Simulation summary

r2SCAN predicts that a zirconium atom occupying an indium lattice site in Ga1 In1 Sb3 Sc1 (I4mm, no. 107) (1 out of 5) has a substitution energy E<sub>sub</sub> of -0.7 eV.
PBEsol+D3 gives a tin atom occupying a gallium lattice site in Ga1 In1 Se1 Te1 (P-6m2, no. 187) (-0.5% biaxial strain in the (0001) plane (indexed on the ordered cell), 1 in 8) (remark: doubtful: it includes the strain energy of another functional's geometry) a substitution energy E<sub>sub</sub> of 1.0 eV.
MS2 predicts that an indium atom occupying a magnesium lattice site in C15b Laves phase MgCu<sub>4</sub>Sn (1 out of 4) (remark: doubtful: it includes the strain energy of another functional's geometry) has a substitution energy E<sub>sub</sub> of 0.7 eV.
PBEsol gives a lead atom occupying an aluminum lattice site (site 3 of 3) in ordered Ga<sub>0.5</sub>Al<sub>0.5</sub>As (P3m1, no. 156) (1 out of 12) (remark: doubtful: it includes the strain energy of another functional's geometry) a substitution energy E<sub>sub</sub> of 2.0 eV.
PBE predicts that a mercury atom occupying an indium lattice site (site 1 of 3) in Au4 In7 Sn1 (P-43m, no. 215) (1 out of 14) (remark: doubtful) has a substitution energy E<sub>sub</sub> of 0.4 eV.
SevenNet-l3i5 (machine-learned potential) predicts that an iodine atom occupying a tellurium lattice site in NaCl-type LaTe (1 out of 16) has a substitution energy E<sub>sub</sub> of 0.9 eV.
PBEsol gives a phosphorus atom occupying a tellurium lattice site (site 1 of 2) in ordered CuSe<sub>0.25</sub>Te<sub>0.75</sub> (P-6m2, no. 187) (1 out of 12) a substitution energy E<sub>sub</sub> of 0.3 eV.
PBE gives Ge substituting for Sb in InAlSb2 (P-4m2) (1 in 16) (remark: doubtful) a substitution energy E<sub>sub</sub> of 0.7 eV.
LDA predicts that a chlorine atom occupying an oxygen lattice site (site 1 of 3) in O8 Ti1 V3 (Cmmm, no. 65) (1 out of 16) (remark: doubtful: it includes the strain energy of another functional's geometry) has a substitution energy E<sub>sub</sub> of 3.2 eV.
PBE predicts that a nickel atom occupying a copper lattice site in Al5 Cu1 Mo1 W1 (P4/mmm, no. 123) (1 out of 4) has a substitution energy E<sub>sub</sub> of 0.1 eV.
WC gives Ba substituting for K in K2CaC2O6 (R-3m) (1 in 8) a substitution energy E<sub>sub</sub> of 0.6 eV.
LDA predicts that P substituting for Se (site 2 of 7) in W4SSe7 (Pm) (1 in 14) (remark: doubtful: it includes the strain energy of another functional's geometry) has a substitution energy E<sub>sub</sub> of 1.2 eV.